Computed values

Compound & Symmetry & System & Functional & Result \\
\hline
V3SiC & Cmcm & dilute Al solute & r²SCAN & solution energy of Al -0.21 eV; heat of solution of aluminum at its solubility limit 0.53 eV; Al impurity relaxation volume Ω_rel 2.7 Å³ \\
Hf4C3N & R-3m & dilute Al dopant & r²SCAN & solution energy of Al 0.64 eV; heat of solution of aluminum at its solubility limit 2.02 eV; Al impurity relaxation volume Ω_rel -3.7 Å³ \\
Hf4ZrC5 & I4/m & dilute Al solute & r²SCAN & solution energy of Al 1.90 eV; heat of solution of aluminum at its solubility limit 2.43 eV; Al impurity relaxation volume Ω_rel -4.8 Å³ \\
Ti8CN7 & Fm-3m & dilute Al dopant & r²SCAN & solution energy of Al -0.61 eV; heat of solution of aluminum at its solubility limit 1.01 eV; Al impurity relaxation volume Ω_rel -1.9 Å³ \\
Hf3Si2 & P4/mbm & dilute Al solute & r²SCAN & solution energy of Al -0.08 eV; heat of solution of aluminum at its solubility limit 0.43 eV; Al impurity relaxation volume Ω_rel 4.0 Å³; E_bind(Al–vac) -0.26 eV \\
TiGe & Pnma & dilute Al dopant & r²SCAN & solution energy of Al 0.32 eV; heat of solution of aluminum at its solubility limit 0.51 eV; Al impurity relaxation volume Ω_rel 1.2 Å³ \\
hexagonal niobium disilicide & - & dilute Al dopant & r²SCAN & solution energy of Al -0.14 eV; heat of solution of aluminum at its solubility limit 0.17 eV; Al impurity relaxation volume Ω_rel 2.9 Å³ \\